Simulation summary

DFT-HSE06 gives a Si dopant on a Ga site (Si_Ga) in cubic Bi3Ga5O12 [Ia-3d, #230] (site 24d at 0.38 0 0.25) (remark: further charges may be stable) a transition level above valence band (+1/0) of 4.10 eV and a transition level below conduction band (+1/0) of 0.31 eV.